Simulation summary

[DFT-r2SCAN] CaLuPt2 (Pm-3m): heat of formation = -1.17 eV atom⁻¹
[DFT-r2SCAN] NaGeSiH (P3m1): heat of formation = -0.14 eV atom⁻¹